Computed values

We ran PET-OMat-S (machine-learned potential) on Ta2Nb2WB5 [R-3m, #166] and found that its formation energy is -0.55 eV/atom.
We ran MS2 on WMoO6 [P4/nmm, #129] (remark: doubtful: it includes the strain energy of another functional's geometry) and found that its formation energy is -2.06 eV/atom.
When B2NSb [P-3m1, #164] is calculated with DFT (r2SCAN) (remark: doubtful: it includes the strain energy of another functional's geometry), the formation energy is 0.52 eV/atom.
We ran PBE+D3(BJ) on Al5P2As3 [R3m, #160] and found that its formation energy is -0.49 eV/atom.
When AlB3As4 [Imm2, #44] is calculated with DFT-LDA (remark: doubtful: it includes the strain energy of another functional's geometry), the formation energy is 0.56 eV/atom.
We ran PET-MAD-S 1.6 (machine-learned potential) on CdGeP2 [R3m, #160] and found that its formation energy is -0.02 eV/atom. Experiment gives CdGeP2 (I-42d) a formation enthalpy of -97.2 kJ/mol.
We ran DFT (PBEsol) on AuSb4 [C2/c, #15] and found that its formation energy is 0.05 eV/atom.
We ran DFT (r2SCAN) on Cd4Mg2S3Se3 [P3m1] and found that its formation energy is -1.03 eV/atom.
When GeBiInTe4 [I-4m2, #119] is calculated with MACE-MPA-0 (machine-learned potential), the formation energy is -0.12 eV/atom.
We ran PBE+D3(BJ) on ZnO [P42/mnm] and found that its formation energy is -1.39 eV/atom. As measured, ZnO (wurtzite, P63mc) has a formation enthalpy of -83.2 kcal/mol.
We ran DFT (PBE) on In3Al4P4As3 [R3m, #160] and found that its formation energy is -0.38 eV/atom.
We ran PBE+D3(BJ) on VSn2S4Se2 [P3m1, #156] and found that its formation energy is -0.54 eV/atom.